Task: estimate the r2SCAN result for MgFe5As3 [P4/nmm, no. 129] (remark: the magnetic order is undecided).
Answer: net spin moment 0.0 μB per atom

Q: What does PBE give for ZrTe5 [Cmcm, no. 63]?
A: The net spin moment is 0.0 μB per atom.

Task: estimate the r2SCAN result for TiFeAs [P4/nmm, no. 129].
Answer: lowest Γ-point optical vibrational wavenumber 113 cm^-1 and maximum zone-center phonon frequency without the nonanalytic correction 289 cm^-1

Q: What does r²SCAN+rVV10 give for PdBr2 [P21/c]?
A: The net spin moment is 0.0 μB per atom.